Calculated properties

WC gives a slab cut parallel to the (010) plane of PdIn₂ (approximately 7 Å in thickness, {100}-oriented in the parent tetragonal frame, gold in place of the outermost indium) a calculated bandgap of 0.00 eV.
MS2 gives a neutral nitrogen vacancy (V_N) (next to 3 Al and 3 Sc) in ordered Sc₀.₂₅In₀.₂₅Al₀.₅N [R3m, #160] (32-atom simulation cell, with respect to the elemental phases) (remark: doubtful: it includes the strain energy of another functional's geometry) an E_form of 4.41 eV.
r2SCAN+D3(BJ) predicts that BiSbS3 [C2/m] has a reciprocal of the direction-averaged inverse hole effective mass of 0.297 m₀.
HSE06 gives ordered InSb₀.₂₅P₀.₇₅ [P-43m, #215] a calculated bandgap of 0.56 eV.
HSE06 predicts that Bi substituting for Mn in MgMnSeTe [Pm] (1 in 8) (remark: doubtful: the moment doesn't fit the electron count, so bands are partly filled on this k-mesh) has a total spin moment ms of the cell of 5 μB and a largest atomic spin magnetic moment of 4.486 μB.
r2SCAN+D3(BJ)-ATM gives MgAu₂Al(10-10) surface [P6₃/mmc, #194] (film thickness 3.8 Å) an electronic density of states near the Fermi level (within about 0.2 eV) of 0.372 states/eV per atom.
GLLB-SC predicts that SnGe₂Se₂Te(11-20) surface [P3m1, #156] (film thickness 8.3 Å) has a calculated Eg (direct) of 1.554 eV.
SevenNet-0 (machine-learned potential) gives Ru₂Rh [C2/m, #12] an E_form of 0.01 eV per atom.
PET-OMat-S (machine-learned potential) predicts that a neutral tin vacancy (V_Sn) in Ta₃SnS₆ [P6₃/mcm, #193] (40-atom simulation cell, with respect to the elemental phases) has an E_form of 0.45 eV.
PBE gives a neutral ruthenium vacancy (V_Ru) in NbRu₂Al [Fm-3m, #225] (periodic cell with 32 atoms) a mean outward relaxation of the nearest neighbours around the defect of -0.063 Å and a largest atomic shift in the host crystal of 0.084 Å.
PBEsol predicts that the (110) surface of zinc-blende GaP [F-43m] (21.1 Å film) has a surface formation energy of 0.89 J m⁻². As measured, the (110) surface of GaP (F-43m) has a surface energy of 0.94 J/m² ((110) face, fracture energy, fracture experiments).
PBEsol predicts that o-HfO₂(100) surface [Pca2₁, #29] (film thickness 5.2 Å) has an electron affinity (EA) of 3.45 eV. Experimentally, HfO2 (phase not stated) has an electron affinity of 2.7 eV.